DFT results

## orthorhombic tridymite (SiO₂) [C222₁, no. 20]
HSEsol results
computed Eg: 7.30 eV
measured: SiO2 (phase not stated): band gap 9.0 eV (300 K)

## TiNbMo₂(010) slab [Imm2, no. 44], 6.6 Å film
PBE results
computed Eg: 0.00 eV